First-principles data

Task: estimate the GGA-PBEsol result for ordered Rb₀.₅Li₁.₅S (C2/m) (+2.25% isotropic strain within the (100) plane).
Answer: strain energy per atom 2.563 meV atom⁻¹ and average in-plane normal stress (+ tensile, − compressive) 1.010 GPa

Q: What does LDA give for the W-Fe-Ni compound WFe₂Ni (P4/mmm) (-1.6% isotropic strain within the (001) plane) (remark: doubtful)?
A: The strain energy per atom is 7.703 meV atom⁻¹ and the average in-plane normal stress (+ tensile, − compressive) is -7.079 GPa.